r2SCAN+rVV10 run on one Re atom on free-standing monolayer 1H-WS2 with one S vacancy in the upper face (remark: this method missed its lab check) finished: energy at the most stable site relative to bulk Re = 3.29 eV, energy at the through-sheet saddle point with respect to bulk rhenium = 7.61 eV, ΔE at the most stable site, relative to an adatom on the defect-free sheet = -3.52 eV, energy change from an adatom on the pristine sheet to the transition state for crossing the sheet = 0.80 eV
r2SCAN+rVV10 run on single Re atom on freestanding 1T-PtSe2 monolayer with one Se vacancy in the top Se layer (remark: this method missed its lab check) finished: energy at the through-sheet saddle point with respect to bulk rhenium = 4.44 eV
r2SCAN+rVV10 run on one Re atom on free-standing graphene with a divacancy whose 4 rim atoms are replaced by O (remark: this method missed its lab check; a lower state that displaces an atom of the sheet isn't counted) finished: energy at the most stable site relative to bulk Re = 5.21 eV, ΔE at the most stable site, relative to an adatom on the defect-free sheet = -2.58 eV